First-principles data

MgO, (001) surface plane, thickness t = 12.6 Å by DFT-LDA => VBM depth below vacuum 5.36 eV [measured: MgO (Fm-3m): ionisation energy = 9.1 eV (UPS)]
SiSn [P6_3mc], (11-20) surface plane, 4.2 Å thick hydrogen-passivated film by MS2 => VBM depth below vacuum 5.68 eV
InS [R3m], ultrathin sheet, 1 ML by HSE06@PBE => VBM depth below vacuum 6.92 eV
PbGeO3 [C2/m], (001) surface plane, thickness t = 13.4 Å by DFT-LDA => VBM depth below vacuum 5.72 eV
SnSe2 [P6_222], (10-11) surface plane, thickness t = 10.1 Å by DFT (PBE) (remark: doubtful: the cells may differ in a second way, such as a distortion that only some of them made, so their differences needn't come from the stated change) => VBM depth below vacuum 5.97 eV
1T-SnS2, ultrathin sheet, 1 ML by DFT (r2SCAN) => VBM depth below vacuum 7.16 eV [measured: SnS2 (P-3m1): ionisation energy = 6.54 eV]
Si2N2O [Cmc2_1], (010) surface plane, thickness t = 8.3 Å by DFT (PBEsol) => VBM depth below vacuum 6.59 eV
SnZnSe2 [R3m], sheet, 3 layers by PBE+D3 (remark: doubtful) => VBM depth below vacuum 6.18 eV